Relaxed structures from a DFT study of the C vacancy at the 30° Shockley partial in C (Fd-3m)

They can include metastable forms and reference structures, such as a clean host or a free molecule. Learned potentials proposed many of the starting structures, and made any amorphous part.

The defect in the dipole's cell (C575), relaxed in r2SCAN:
575
Lattice="13.4648 -12.3769 0.6472 12.7765 12.3769 -0.4994 0 0 10.0687" pbc="T T T"
C 7.855 5.922 -0.177
C 10.813 3.853 -0.056
C 16.621 4.38 -0.073
C 12.255 5.91 -0.055
C 16.61 5.911 -0.086
C 9.326 6.435 -0.113
C 13.71 6.421 -0.05
C 18.056 6.427 -0.129
C 9.337 7.99 -0.098
C 9.402 1.783 -0.022
C 13.776 1.8 0.016
C 10.848 2.311 -0.015
C 15.211 2.32 -0.005
C 15.181 3.859 -0.041
C 12.267 4.368 -0.044
C 13.718 7.961 -0.037
C 10.814 8.491 -0.048
C 15.169 8.47 -0.046
C 10.851 10.034 -0.001
C 15.192 10.009 -0.01
C 12.326 10.547 0.025
C 8.116 -0.293 0.134
C 12.399 -0.262 0.088
C 9.508 0.237 0.078
C 13.832 0.256 0.071
C 8.142 -1.855 0.206
C 16.837 -1.786 0.183
C 18.38 -4.357 0.312
C 6.736 -3.944 0.311
C 6.735 -2.457 0.302
C 5.28 -4.432 0.372
C 19.852 -3.824 0.381
C 19.852 -2.247 0.368
C 3.85 -1.861 0.466
C 21.37 -1.765 0.597
C 3.884 -0.282 0.557
C 2.503 0.25 0.619
C 2.628 1.815 0.739
C 25.873 -0.263 0.752
C 21.488 -0.215 0.848
C 24.451 0.268 0.785
C 4.129 2.317 0.803
C 4.161 3.864 0.864
C 21.664 2.386 0.989
C 21.681 3.909 1.006
C 5.643 4.36 0.978
C 7.12 6.448 1.045
C 20.225 1.902 1.122
C 8.607 3.845 1.139
C 18.784 4.412 1.115
C 18.781 5.931 1.108
C 6.026 -0.437 1.201
C 7.183 1.745 1.155
C 8.638 2.296 1.188
C 17.369 2.344 1.215
C 13.002 3.855 1.226
C 17.347 3.879 1.178
C 10.07 4.367 1.178
C 14.449 4.37 1.217
C 10.061 5.916 1.166
C 14.437 5.908 1.205
C 11.525 6.426 1.197
C 15.885 6.421 1.186
C 11.537 7.97 1.213
C 15.888 7.953 1.193
C 13 8.48 1.231
C 14.569 -0.256 1.346
C 18.877 -0.208 1.338
C 11.659 0.252 1.337
C 15.991 0.267 1.326
C 11.593 1.795 1.27
C 15.942 1.812 1.26
C 13.036 2.313 1.262
C 13.034 10.023 1.271
C 14.492 10.536 1.275
C 11.747 -10.543 1.377
C 13.205 -10.028 1.381
C 13.239 -8.485 1.427
C 14.702 -7.974 1.445
C 13.234 -3.86 1.444
C 13.199 -2.319 1.412
C 10.288 -1.816 1.42
C 14.64 -1.8 1.407
C 10.228 -0.272 1.363
C 7.346 0.202 1.352
C 10.349 -7.961 1.468
C 10.353 -6.429 1.479
C 14.713 -6.43 1.466
C 11.801 -5.914 1.46
C 16.177 -5.918 1.498
C 11.788 -4.376 1.452
C 16.168 -4.371 1.49
C 8.886 -3.884 1.496
C 17.63 -3.848 1.531
C 8.861 -2.346 1.465
C 17.597 -2.301 1.488
C 6.009 -1.91 1.549
C 19.053 -1.749 1.521
C 20.203 0.431 1.461
C 19.118 -6.45 1.621
C 7.455 -5.938 1.56
C 7.45 -4.418 1.556
C 20.595 -4.361 1.686
C 4.557 -3.918 1.656
C 4.572 -2.394 1.67
C 22.077 -3.866 1.794
C 22.11 -2.319 1.849
C 4.737 0.212 1.792
C 23.612 -1.819 1.911
C 1.783 -0.272 1.858
C 0.365 0.258 1.891
C 23.737 -0.255 2.024
C 22.353 0.278 2.08
C 4.864 1.765 2.058
C 22.389 1.855 2.187
C 6.385 2.248 2.304
C 6.385 3.825 2.287
C 20.959 4.423 2.29
C 7.856 5.921 2.341
C 19.503 2.45 2.365
C 19.502 3.937 2.356
C 7.858 4.356 2.357
C 16.621 4.382 2.446
C 16.611 5.914 2.433
C 9.327 6.433 2.405
C 18.056 6.432 2.39
C 9.34 7.985 2.421
C 9.394 1.782 2.498
C 13.777 1.801 2.535
C 18.094 1.849 2.471
C 10.845 2.309 2.504
C 15.211 2.321 2.514
C 10.811 3.852 2.462
C 15.181 3.86 2.478
C 12.266 4.368 2.474
C 12.255 5.91 2.463
C 13.711 6.422 2.468
C 13.72 7.963 2.48
C 10.816 8.488 2.471
C 15.174 8.472 2.472
C 10.855 10.031 2.518
C 15.205 10.014 2.505
C 12.327 10.545 2.545
C 13.913 -10.551 2.625
C 12.404 -0.261 2.607
C 16.725 -0.242 2.605
C 9.469 0.24 2.609
C 13.834 0.257 2.591
C 18.119 0.287 2.552
C 11.048 -10.015 2.664
C 15.386 -10.036 2.652
C 11.07 -8.476 2.704
C 15.424 -8.492 2.705
C 12.521 -7.966 2.696
C 12.528 -6.427 2.714
C 13.983 -5.914 2.719
C 9.618 -4.388 2.742
C 13.971 -4.373 2.712
C 11.057 -3.865 2.711
C 15.425 -3.857 2.726
C 11.026 -2.326 2.68
C 15.388 -2.315 2.69
C 8.119 -1.836 2.728
C 12.461 -1.805 2.659
C 16.834 -1.788 2.699
C 8.025 -0.301 2.662
C 16.899 -7.988 2.755
C 8.184 -6.438 2.794
C 16.911 -6.435 2.776
C 9.628 -5.919 2.751
C 18.383 -5.923 2.843
C 18.381 -4.36 2.828
C 6.717 -3.9 2.833
C 6.702 -2.355 2.824
C 5.277 -4.421 2.892
C 19.858 -3.831 2.896
C 19.86 -2.262 2.878
C 3.885 -1.861 2.981
C 21.4 -1.779 3.099
C 3.989 -0.302 3.063
C 2.55 0.245 3.12
C 20.272 0.429 3.18
C 25.873 -0.263 3.279
C 21.592 -0.224 3.298
C 24.459 0.267 3.31
C 2.64 1.81 3.251
C 4.134 2.309 3.316
C 4.164 3.861 3.378
C 20.258 1.904 3.537
C 21.681 2.395 3.484
C 21.688 3.915 3.517
C 5.645 4.359 3.494
C 18.786 4.415 3.638
C 18.782 5.932 3.631
C 7.121 6.448 3.563
C 7.161 1.738 3.683
C 8.631 2.29 3.708
C 17.375 2.341 3.733
C 8.603 3.842 3.658
C 13.003 3.855 3.744
C 17.351 3.878 3.698
C 10.068 4.365 3.697
C 14.449 4.37 3.735
C 10.061 5.914 3.684
C 14.437 5.907 3.724
C 11.526 6.425 3.715
C 15.884 6.42 3.705
C 11.538 7.969 3.731
C 15.887 7.951 3.713
C 13.001 8.479 3.748
C 18.969 -0.205 3.778
C 11.662 0.252 3.848
C 16.004 0.266 3.845
C 11.595 1.796 3.786
C 15.948 1.811 3.78
C 13.037 2.314 3.78
C 13.037 10.022 3.787
C 14.495 10.536 3.789
C 11.751 -10.542 3.896
C 13.207 -10.027 3.9
C 13.239 -8.484 3.945
C 13.201 -2.318 3.931
C 10.29 -1.816 3.932
C 14.644 -1.8 3.926
C 10.235 -0.27 3.871
C 14.576 -0.256 3.868
C 7.271 0.201 3.937
C 10.354 -7.957 3.983
C 14.702 -7.973 3.963
C 10.356 -6.426 3.996
C 14.713 -6.428 3.983
C 11.802 -5.912 3.978
C 16.178 -5.916 4.016
C 11.789 -4.375 3.97
C 16.171 -4.368 4.007
C 8.887 -3.883 4.008
C 13.235 -3.859 3.962
C 17.636 -3.844 4.047
C 8.863 -2.346 3.977
C 17.609 -2.293 4.001
C 19.08 -1.742 4.025
C 19.119 -6.45 4.137
C 7.457 -5.937 4.069
C 7.451 -4.418 4.063
C 20.596 -4.362 4.204
C 4.553 -3.922 4.18
C 4.562 -2.402 4.208
C 5.983 -1.907 4.161
C 22.078 -3.867 4.312
C 22.112 -2.32 4.365
C 23.608 -1.818 4.431
C 1.795 -0.272 4.366
C 4.658 0.219 4.376
C 0.376 0.258 4.399
C 5.97 -0.434 4.525
C 23.713 -0.252 4.547
C 22.296 0.288 4.586
C 4.843 1.775 4.588
C 22.37 1.851 4.699
C 6.378 2.26 4.824
C 6.381 3.829 4.806
C 20.963 4.415 4.805
C 19.537 2.369 4.866
C 19.522 3.898 4.864
C 7.857 4.358 4.875
C 7.856 5.923 4.859
C 9.327 6.434 4.924
C 18.056 6.426 4.909
C 9.339 7.987 4.939
C 9.402 1.784 5.013
C 18.124 1.832 4.981
C 10.848 2.311 5.02
C 15.215 2.319 5.031
C 10.813 3.853 4.979
C 15.183 3.858 4.996
C 12.267 4.368 4.992
C 16.623 4.379 4.964
C 12.255 5.91 4.981
C 16.611 5.91 4.951
C 13.71 6.421 4.986
C 13.718 7.961 4.998
C 10.816 8.489 4.988
C 15.169 8.47 4.99
C 10.855 10.032 5.035
C 15.192 10.009 5.025
C 13.917 -10.551 5.14
C 12.402 -0.262 5.126
C 16.776 -0.243 5.109
C 9.508 0.237 5.113
C 13.837 0.256 5.109
C 18.213 0.298 5.055
C 13.779 1.799 5.053
C 12.329 10.546 5.062
C 11.042 -10.019 5.18
C 15.389 -10.037 5.168
C 11.068 -8.478 5.221
C 15.425 -8.492 5.22
C 12.521 -7.967 5.214
C 12.529 -6.427 5.231
C 13.984 -5.913 5.237
C 13.973 -4.371 5.23
C 11.056 -3.865 5.229
C 15.429 -3.854 5.243
C 11.024 -2.325 5.198
C 15.397 -2.311 5.206
C 8.142 -1.855 5.241
C 12.46 -1.805 5.177
C 16.851 -1.784 5.214
C 8.116 -0.293 5.169
C 16.9 -7.989 5.271
C 8.183 -6.438 5.31
C 16.912 -6.435 5.292
C 9.628 -5.919 5.269
C 9.616 -4.387 5.26
C 18.383 -4.358 5.345
C 6.736 -3.944 5.347
C 6.735 -2.457 5.338
C 18.383 -5.922 5.36
C 5.281 -4.433 5.41
C 19.857 -3.827 5.413
C 19.862 -2.253 5.396
C 3.85 -1.861 5.501
C 21.388 -1.777 5.611
C 3.884 -0.282 5.593
C 2.503 0.25 5.655
C 25.88 -0.263 5.79
C 21.544 -0.229 5.812
C 24.463 0.267 5.819
C 2.628 1.815 5.775
C 4.129 2.317 5.838
C 4.161 3.865 5.899
C 21.678 2.386 6.01
C 21.686 3.907 6.036
C 5.644 4.361 6.013
C 20.267 0.418 6.14
C 20.258 1.879 6.11
C 18.786 5.921 6.146
C 7.12 6.451 6.081
C 6.025 -0.437 6.236
C 7.182 1.745 6.19
C 8.638 2.296 6.223
C 17.387 2.332 6.248
C 8.606 3.845 6.174
C 17.357 3.869 6.212
C 10.069 4.367 6.214
C 18.794 4.393 6.151
C 10.061 5.916 6.202
C 14.438 5.907 6.24
C 11.525 6.427 6.233
C 15.886 6.42 6.221
C 11.536 7.971 6.249
C 15.889 7.953 6.229
C 11.594 1.795 6.304
C 15.958 1.807 6.293
C 13.038 2.313 6.297
C 13.004 3.854 6.261
C 14.45 4.369 6.252
C 12.999 8.48 6.267
C 13.033 10.023 6.308
C 14.491 10.537 6.311
C 11.749 -10.542 6.411
C 13.206 -10.027 6.417
C 13.204 -2.317 6.447
C 14.649 -1.799 6.441
C 10.228 -0.272 6.398
C 14.589 -0.257 6.379
C 18.97 -0.213 6.377
C 7.346 0.202 6.387
C 11.66 0.251 6.372
C 16.028 0.267 6.356
C 13.239 -8.484 6.462
C 10.352 -7.961 6.501
C 14.703 -7.973 6.48
C 10.355 -6.429 6.513
C 14.714 -6.429 6.5
C 11.802 -5.913 6.495
C 16.179 -5.916 6.533
C 11.79 -4.375 6.487
C 16.172 -4.367 6.524
C 8.887 -3.885 6.531
C 13.237 -3.858 6.478
C 8.861 -2.346 6.5
C 17.612 -2.293 6.521
C 10.289 -1.816 6.454
C 7.457 -5.942 6.595
C 7.451 -4.42 6.591
C 17.637 -3.843 6.565
C 6.009 -1.911 6.585
C 19.08 -1.746 6.559
C 19.118 -6.448 6.656
C 20.593 -4.355 6.723
C 4.557 -3.919 6.692
C 4.572 -2.395 6.706
C 22.075 -3.86 6.83
C 4.736 0.213 6.827
C 22.105 -2.31 6.879
C 23.608 -1.814 6.945
C 1.782 -0.271 6.895
C 0.363 0.259 6.929
C 23.734 -0.251 7.054
C 22.33 0.287 7.099
C 4.864 1.766 7.093
C 22.38 1.85 7.219
C 6.385 2.248 7.338
C 6.384 3.825 7.321
C 20.961 4.408 7.325
C 19.528 2.362 7.416
C 19.517 3.901 7.392
C 7.857 4.357 7.392
C 7.855 5.923 7.376
C 9.325 6.436 7.441
C 18.059 6.425 7.424
C 9.394 1.782 7.532
C 18.114 1.832 7.508
C 10.845 2.308 7.538
C 15.218 2.318 7.546
C 10.811 3.852 7.496
C 15.184 3.857 7.511
C 12.266 4.368 7.508
C 16.626 4.376 7.479
C 12.255 5.91 7.497
C 16.613 5.91 7.467
C 13.711 6.422 7.502
C 9.336 7.992 7.457
C 13.72 7.963 7.515
C 10.812 8.492 7.507
C 15.174 8.472 7.506
C 15.205 10.014 7.54
C 12.408 -0.261 7.639
C 16.768 -0.243 7.639
C 9.469 0.239 7.643
C 13.842 0.256 7.622
C 18.213 0.298 7.619
C 13.781 1.799 7.567
C 10.847 10.036 7.554
C 12.321 10.547 7.582
C 13.911 -10.55 7.661
C 11.042 -10.017 7.7
C 15.385 -10.035 7.687
C 11.068 -8.478 7.739
C 15.424 -8.492 7.739
C 12.52 -7.967 7.731
C 12.528 -6.427 7.748
C 13.973 -4.371 7.747
C 11.057 -3.867 7.746
C 11.027 -2.326 7.714
C 15.396 -2.311 7.723
C 12.463 -1.805 7.692
C 16.849 -1.784 7.734
C 8.025 -0.302 7.697
C 16.899 -7.987 7.79
C 8.183 -6.446 7.828
C 16.912 -6.434 7.81
C 9.627 -5.924 7.786
C 13.983 -5.914 7.754
C 9.617 -4.39 7.777
C 15.429 -3.854 7.76
C 8.119 -1.837 7.763
C 18.383 -5.92 7.878
C 5.278 -4.424 7.926
C 18.383 -4.354 7.864
C 6.717 -3.902 7.867
C 19.855 -3.819 7.935
C 6.702 -2.356 7.858
C 19.857 -2.238 7.915
C 3.885 -1.86 8.015
C 21.372 -1.741 8.124
C 3.989 -0.302 8.097
C 2.55 0.245 8.155
C 25.863 -0.262 8.317
C 21.611 -0.22 8.293
C 24.439 0.269 8.347
C 2.639 1.811 8.286
C 4.134 2.31 8.35
C 4.164 3.862 8.412
C 21.658 2.359 8.53
C 5.645 4.359 8.528
C 20.234 1.923 8.635
C 21.678 3.904 8.555
C 7.12 6.451 8.597
C 7.161 1.738 8.717
C 8.631 2.29 8.742
C 8.603 3.842 8.692
C 17.353 3.871 8.731
C 10.068 4.366 8.73
C 18.791 4.396 8.672
C 10.06 5.916 8.718
C 18.785 5.922 8.663
C 11.525 6.426 8.749
C 15.884 6.419 8.737
C 15.887 7.95 8.746
C 11.596 1.795 8.819
C 15.95 1.809 8.812
C 13.038 2.313 8.812
C 17.379 2.335 8.769
C 13.003 3.854 8.777
C 14.45 4.369 8.768
C 14.437 5.907 8.756
C 11.536 7.971 8.764
C 13 8.48 8.782
C 13.034 10.023 8.821
C 14.494 10.537 8.823
C 11.741 -10.542 8.933
C 13.202 -10.027 8.936
C 10.235 -0.271 8.904
C 14.579 -0.257 8.896
C 18.854 -0.2 8.92
C 11.663 0.251 8.88
C 16.011 0.265 8.877
C 13.237 -8.485 8.98
C 10.349 -7.967 9.019
C 14.701 -7.973 8.998
C 10.352 -6.431 9.031
C 14.713 -6.428 9.018
C 11.8 -5.915 9.012
C 11.788 -4.377 9.004
C 16.17 -4.366 9.042
C 8.887 -3.885 9.041
C 13.235 -3.86 8.995
C 8.863 -2.347 9.011
C 13.201 -2.318 8.963
C 17.604 -2.287 9.041
C 10.29 -1.816 8.965
C 14.645 -1.8 8.958
C 7.271 0.201 8.971
C 7.457 -5.943 9.103
C 16.178 -5.916 9.05
C 7.451 -4.421 9.097
C 17.637 -3.841 9.084
C 19.095 -1.711 9.081
C 19.118 -6.449 9.172
C 20.591 -4.355 9.239
C 4.553 -3.922 9.213
C 4.562 -2.402 9.241
C 5.983 -1.907 9.194
C 22.069 -3.854 9.346
C 22.095 -2.296 9.404
C 1.792 -0.272 9.4
C 4.658 0.219 9.41
C 0.371 0.258 9.433
C 23.593 -1.81 9.468
C 5.97 -0.434 9.558
C 23.676 -0.249 9.588
C 22.212 0.304 9.63
C 4.843 1.775 9.621
C 22.352 1.85 9.747
C 6.381 3.829 9.839
C 20.958 4.41 9.843
C 6.378 2.26 9.858
C 19.526 2.339 9.926
C 19.516 3.896 9.909
C 7.857 4.358 9.909
C 18.101 1.833 10.03
C 18.162 0.292 10.122
C 13.915 -10.551 10.174
C 11.031 -10.022 10.219
C 15.388 -10.037 10.202
C 12.518 -7.969 10.249
C 11.023 -2.325 10.231
C 15.389 -2.314 10.241
C 12.459 -1.805 10.21
C 16.734 -0.243 10.162
C 11.063 -8.481 10.258
C 15.425 -8.493 10.254
C 16.9 -7.989 10.305
C 8.18 -6.44 10.346
C 12.527 -6.429 10.265
C 16.912 -6.435 10.326
C 9.626 -5.922 10.303
C 13.982 -5.915 10.271
C 9.615 -4.388 10.294
C 13.971 -4.373 10.264
C 11.055 -3.866 10.263
C 15.425 -3.857 10.278
C 18.382 -5.923 10.394
